{"compound": "otherwise H-covered Si(001)-2×1", "system": "reaction Cl* + H* → HCl(g) (recombinative desorption) at facing atoms of two dimer rows (Si-Cl and Ge-H), 2.36 nm² cell", "method": "RPBE//r2SCAN+rVV10", "remark": "not checked against measurements; a state with two lone dangling bonds may have a lower, spin-polarized form", "reaction energy to the separated products [eV]": 2.46}
{"compound": "Sn_2 cluster on the clean MgO(100) surface", "system": "most stable structure located, not reacted with the substrate", "method": "PBEsol", "remark": "the same calculation in r2SCAN+rVV10 missed its lab check", "energy gain per atom on clustering of isolated adatoms (positive if clustering is favourable) [eV]": 1.03, "dissociation energy for loss of one atom as an isolated adatom [eV]": 2.07}
{"compound": "amorphous InGaZnO4 of low density (4.75 g/cm³)", "system": "Ga atom (bonded to 4 O; 3.48 Å from the defect) at an O vacancy holding one H (charge -1; as H on metal; the missing O was bonded to 1 In, 2 Ga and 1 Zn; nearest metals Ga at 1.9 Å, Ga at 2.2 Å, In at 2.3 Å, Ga at 2.9 Å and Zn at 3.0 Å)", "method": "r²SCAN", "remark": "such values missed their lab check; a learned potential made the glass; metals trap two of the electrons, and in HSE06 such forms are almost never as stable as charge +1; the sign means little, as η is near 1", "⁷¹Ga quadrupole coupling constant (C_Q) [MHz]": 11.8, "electric-field-gradient (EFG) asymmetry η": 1}
{"compound": "aqueous-phase attack of the HF2⁻ ion that cleaves the Si–N bond of Si(NHSiH3)F2-NHSiH3 (a cluster representing silicon nitride)", "system": "3 additional explicit H₂O, etchant at 1 mol L⁻¹, associative reaction path", "method": "PBE0-D3(BJ)/SMD//B3LYP-D4", "remark": "this method missed its lab check; the change with temperature is unreliable; ωB97M-V's Si-N barriers are far below those from measured etch rates", "log10(k_Eyring/s⁻¹) per bond at 80 °C with 1 mol/L etchant": 6.4}
{"compound": "zinc-blende gallium(III) arsenide", "system": "O dopant on an As site, charge 0, spin 1/2, about C3v symmetry, nucleus: O with 3 Ga at 2.01 Å, part of the defect, 3.03 Å from the atom with the most spin", "method": "HSE06", "remark": "this charge is never the stable one", "smallest-magnitude principal value of the ¹⁷O hyperfine tensor [MHz]": -135, "oxygen-17 hyperfine interaction tensor eigenvalue with the middle absolute value [MHz]": -135, "largest-magnitude principal value of the ¹⁷O hyperfine tensor [MHz]": -152, "core-polarisation term of the isotropic ¹⁷O HFCC [MHz]": 1.63}
{"compound": "silicon-I", "system": "substitutional Rh", "experiment": "Si (Fd-3m): defect level below the conduction band = 0.52 eV (single crystal, for Rh, donor, substitutional, quenched sample)", "method": "G₀W₀@r2SCAN + r2SCAN relaxation energies", "remark": "less sure for a partly filled d or f shell; not converged with the cell's size; not checked against measurements", "donor level (+/0) above Ev [eV]": 0.64}
{"compound": "Zr2Ni2Sn", "space_group": "P4/mbm", "method": "RPBE", "remark": "not checked against measurements; the lattice has imaginary phonons at 295 K in one or more functionals", "spin-summed Fermi surface area [Å⁻²]": 18.3, "average Fermi velocity [×10⁵ m/s]": 4.12, "Fermi-level DOS per atom [states/(eV atom)]": 0.541}
{"compound": "V_O defect in the interface region of a-Al2O3 on a-InGaZnO4", "system": "0.2 Å into the amorphous InGaZnO4 from interface 1, total charge +1, reaction: H in the O vacancy → the vacancy + H on a nearby anion", "method": "HSE06 + transition-state theory with a kT/h prefactor", "remark": "one path at one site in one model; not checked against measurements", "log10(kf/s⁻¹) with zero-point energy correction at 125 °C": -7.7, "log10(kf/s⁻¹) with zero-point energy correction at 400 °C": 0.9}
{"compound": "amorphous 5:1:3 indium-gallium-zinc oxide", "system": "O atom (bonded to 1 In and 3 Zn; 3.05 Å from the defect) at an O vacancy holding one H (charge -1; as H on metal; the missing O was bonded to 2 In, 1 Ga and 1 Zn; nearest metals Ga at 2.0 Å, In at 2.2 Å, In at 2.2 Å, Zn at 2.3 Å and In at 3.4 Å)", "method": "LAK on r2SCAN geometries", "remark": "such values missed their lab check; a learned potential made the glass; it may ionize in a larger cell; metals trap two of the electrons, and in HSE06 such forms are almost never as stable as charge +1", "¹⁷O NMR quadrupolar coupling parameter C_Q [MHz]": 5.14}
{"compound": "aqueous species MoO(O2)3²⁻", "system": "roughly pentagonal bipyramidal, singlet, ligand bound by 6 O; ligand, in any protonation state: peroxide", "method": "ωB97M-V/SMD//B3LYP-D4 with no outer waters", "partial charge on Mo from IAO population analysis [e]": 1.81, "IAO fragment charge averaged over the O2 ligands [e]": -1.04, "IAO charge on the oxo ligand [e]": -0.68}
{"compound": "the aqueous cleavage of the Si-F bond of Si(SiH3)3-F (a cluster model of silicon after a halogen's etch) by water", "system": "6 further explicit waters, in pure water, associative path", "method": "LC-ωPBE-D3(BJ)/SMD//B3LYP-D4", "remark": "this method missed its lab check; the change with temperature is unreliable", "log₁₀(k_TST/s⁻¹) per bond (pure H₂O, 80 °C)": 2.4, "log₁₀(k_TST/s⁻¹) per bond (pure H₂O, 160 °C)": 2.6}
{"compound": "amorphous Al2SiO5 with one added Cu atom", "system": "charge: 0, configurational average over supercells", "method": "DD-PBE0 on r2SCAN geometries", "remark": "not checked against measurements; a learned potential made the glass; charge or spin leaves the guest in some cells; an electronic state is unsure", "migration barrier over 10 Å from the lowest-energy site [eV]": 1.58}
{"compound": "gaseous RuOI⁻", "system": "anion of: iodooxoruthenium", "method": "ωB97M-V//ωB97X-D3(BJ)", "spin multiplicity of the ground state": 5}
{"compound": "the reaction CHC(O)CHC(C)O* + O* → CC(O)CHC(C)O* + OH* on Mo(111)", "method": "harmonic transition-state theory on r2SCAN+rVV10//rev-vdW-DF2", "remark": "the same calculation in rev-vdW-DF2 missed its lab check on barriers", "log10 of the forward rate constant in s⁻¹ at 200 °C, per site at unit coverages": 1.2, "log10 of the forward rate constant in s⁻¹ at 300 °C, per site at unit coverages": 3.3, "log10 of the forward rate constant in s⁻¹ at 400 °C, per site at unit coverages": 4.8, "base-10 logarithm of the per-site reverse rate constant in s⁻¹ at 300 °C and unit coverages": 9.0}
{"compound": "Si substituting for Co at the Σ9 (221)[1-10] symmetric tilt grain boundary in fluorite CoSi2", "system": "one antisite atom per 1.27 nm²", "method": "r²SCAN", "remark": "not checked against measurements", "segregation energy at the free surface minus that at the interface per antisite atom (both negative if bound), with the antisite atom in its as-cleaved surface site [eV]": -0.89, "change in the work of separation per area (antisite atom left where the cleavage finds it) [J/m²]": -0.11, "free-surface segregation energy from a substitutional site in bulk CoSi2 (negative if bound) (antisite atom left where the cleavage finds it) [eV]": -1.11}
{"compound": "amorphous SiO2 surface with 4.1 OH groups per nm²", "system": "band of the Si-O stretch of OH bonded to Si (mixed with the bend of OH bonded to Si; motion of the slab's own bonds; one mode per cell) at the reacting site after the step O-H* + SiCl4 → O-SiCl3* + HCl, cell covering 1.5 square nanometres", "method": "rev-vdW-DF2", "remark": "not checked against measurements; one small patch, and a learned potential made the glass; the product may have lower forms", "infrared intensity per cell for polarization perpendicular to the surface [km/mol]": 53}
{"compound": "one S atom on defective freestanding ML h-BN (single V_N)", "system": "the relaxed defect's two sides differ, and one is called the upper", "method": "r2SCAN+rVV10", "remark": "only between two bound sites, not for getting free; leaving the opening costs more", "zero-point correction to the barrier to pass through the sheet from where it lands (from above) [eV]": 0.01}
{"compound": "*CH2CHCHCH + *O → *CH2CHCHC + *OH on Rh(111)", "method": "RPBE//rev-vdW-DF2", "Ea relative to separately adsorbed reactants [eV]": 1.34}
{"compound": "Y:Hf0.5Zr0.5O2 in the antipolar Pbca phase, 6.25 cation% Y, with compensating V_O on 1.56% of O sites", "system": "epitaxially strained to the (111) plane of the polar phase at -2% biaxial strain, in its own lowest-energy orientation, single Hf15Zr15Y2O63 SQS", "method": "LDA", "remark": "not checked against measurements", "shortest cell edge in the pseudocubic setting [Å]": 4.950, "length of the middle pseudocubic axis [Å]": 5.009, "longest pseudocubic lattice constant [Å]": 5.164}
{"compound": "SiCl3CH3 adsorbed on Si-terminated C54-TiSi2(111)", "method": "rev-vdW-DF2", "zero-point energy change on adsorption (ΔZPE) [eV]": 0.01, "net Bader charge of the adsorbate [e]": -0.05, "ΔΦ (after minus before adsorption) at one adsorbate per 1.36 nm² [eV]": 0.05, "highest harmonic wavenumber of the adsorbate [cm⁻¹]": 3034}
{"compound": "1L-NbOCl2 in the NbOI2-type phase", "system": "with +4% strain applied biaxially, polarization flipped uniformly at constant lattice parameters", "method": "r²SCAN", "remark": "not checked against measurements", "switching barrier [meV per 8-atom cell]": 204.93}
{"compound": "isolated slab with 3 metal-atom layers built from bulk P21/c Hf0.5Zr0.5O2 in the (-101) orientation", "system": "plane-by-plane Hf/Zr ordering, uncovered surfaces", "method": "r2SCAN+rVV10", "remark": "not checked against measurements; the film left that phase as it relaxed, and what it became depends on the search; the k-mesh can miss a band edge", "energy from the valence band maximum to the vacuum level (average of both surfaces) [eV]": 7.17, "average electron affinity (EA) of the top and bottom surfaces [eV]": 2.92, "theoretical VBM–CBM gap (counting any surface states) [eV]": 4.25}
{"compound": "two-atom system of uncharged Mg and Pd in free space", "system": "lowest-energy state found, zero impact parameter, as a function of c.m. collision energy", "method": "scalar-relativistic ωB97M-V", "remark": "not checked against measurements", "r_min at 1 eV [Å]": 1.816, "r_min at 3 eV [Å]": 1.687, "r_min at 10 eV [Å]": 1.476, "r_min at 30 eV [Å]": 1.248, "r_min at 100 eV [Å]": 0.987, "r_min at 300 eV [Å]": 0.740}
{"compound": "aqueous Ge–Te oxidation reaction between H2O2 and the GeH2(OH)–TeGeH3 molecular cluster model of GeTe", "system": "stepwise oxidative pathway, 1 M etchant, 3 added explicit waters", "method": "ωB97M-V/SMD//B3LYP-D4", "remark": "this method missed its lab check; probably too high, as this functional overestimates saddles with a long O-O bond", "electronic energy of the first transition state relative to the separated reactants (Te-O forms, O-O breaks and H transfer) [kJ/mol]": 70.0}